r2SCAN meta-GGA gives Rb3NaI4 (space group Cmmm) an electron effective mass m* of 0.34 mₑ.
r2SCAN-L gives LiH3S2 (space group C2/m) an electron effective mass m* of 0.54 mₑ.
r2SCAN meta-GGA predicts that MgCaNa2As2 (space group P-4m2) has an electron effective mass m* of 0.17 mₑ.
r2SCAN+rVV10 gives ordered Cd0.5Mg0.5Se0.25Te0.75 (space group P3m1) an electron effective mass m* of 0.15 mₑ.
rev-vdW-DF2 gives CaAgRbH4 (space group I4mm) an electron effective mass m* of 1.07 mₑ.
r2SCAN meta-GGA predicts that CuAlI4 (space group I-4) has an electron effective mass m* of 0.43 mₑ.
r2SCAN meta-GGA predicts that ordered In0.25Ga0.25Al0.5Sb (space group Cm) has an electron effective mass m* of 0.06 mₑ.
DFT (PBEsol) predicts that Rb2HgGeSe4 (space group I-42m) has an electron effective mass m* of 0.43 mₑ.